Calculated properties

formula & system & method & remark & thermochemical threshold energy at 0 K [eV] \\
\hline
the gas-phase ion-pair formation e⁻ + SiFCl2I → SiFCl2⁺ + I⁻ + e⁻ & - & B2GP-PLYP-D3(BJ)//ωB97X-D3(BJ) & not checked against measurements & 8.39 \\
the gas-phase dissociative ionization e⁻ + SeHPh → SePh + H⁺ + 2 e⁻ & - & CCSD(T)//ωB97X-D3(BJ) & not checked against measurements & 16.67 \\
In(NH2)2⁺ formation from gas-phase InCl(NH2)2 (e⁻ + InCl(NH2)2 → In(NH2)2⁺ + Cl + 2e⁻) & - & r²SCAN-D4//ωB97X-D3(BJ) & not checked against measurements & 10.73 \\
the gas-phase dissociative electron attachment e⁻ + AlH2(OH2) → AlH2⁻ + H2O & - & r²SCAN-D4//ωB97X-D3(BJ) & not checked against measurements & -0.27 \\
gas-phase dissociative ionization e⁻ + AlH(OiPr) → Al(OiPr) + H⁺ + 2 e⁻ & - & r²SCAN-D4//ωB97X-D3(BJ) & not checked against measurements & 15.27 \\
gas-phase dissociative ionization e⁻ + 4-CF3C6H4NH2 → C7H4F3 (SMILES FC(F)(F)c1cc[c]cc1) + NH2⁺ + 2 e⁻ & parent molecule: 4-(trifluoromethyl)aniline & B2GP-PLYP-D3(BJ)//ωB97X-D3(BJ) & this method's mean absolute error is over its lab check's limit & 15.61 \\
gas-phase dissociative electron attachment e⁻ + SnMe3(OMe) → SnMe2(OMe) + CH3⁻ & - & B2GP-PLYP-D3(BJ)//ωB97X-D3(BJ) & not checked against measurements & 2.92 \\
gas-phase ion-pair dissociation e⁻ + AlF2 → AlF⁺ + F⁻ + e⁻ & - & B2GP-PLYP-D3(BJ)//ωB97X-D3(BJ) & not checked against measurements & 10.76 \\